compound	symmetry	theory	theoretical energy gap, corrected for any spin-orbit coupling, minus the depth of the self-trapped hole (STH) state measured from the VBM [eV]
orthorhombic NaLuTi2O6	Pmc21	derived from HSE06, and from the study of self-trapping (r2SCAN, with the carrier's self-interaction removed), with any spin-orbit correction	2.83